DFT results

TASK gives defect complex of an oxygen vacancy and an added nitrogen atom near the a-SiO2/a-InGaZnO4 heterointerface (model 2) (1.2 Å into the a-InGaZnO4 from interface 1) (remark: one site in one model; the glass itself may hold the carrier; an unsure charge correction; the same calculation in HSE06 missed its lab check) a transition level above valence band of amorphous InGaZnO4 (+3/+1) of 0.38 eV. TASK predicts that defect complex of W_Ga and F near the interface of amorphous Al2O3 on amorphous InGaZnO4 (0.5 Å into the a-InGaZnO4 from interface 1) (remark: one site in one model; one charge is only metastable; the glass itself may hold the carrier; includes a wider rearrangement of the stack; the same calculation in HSE06 missed its lab check) has a transition level above valence band of amorphous InGaZnO4 (+2/+1) of 2.72 eV. DFT-r2SCAN predicts that an O vacancy near the interface of amorphous HfO2 on amorphous InGaZnO4 (0.0 Å into the amorphous HfO2 from interface 1, at a site bonded to 2 Hf + 1 In + 1 Zn) (remark: one site in one model; a metastable level in HSE06; includes a wider rearrangement of the stack; not converged with the cell's size; the same calculation in HSE06 missed its lab check) has a transition level above valence band of amorphous InGaZnO4 (+1/0) of 0.97 eV.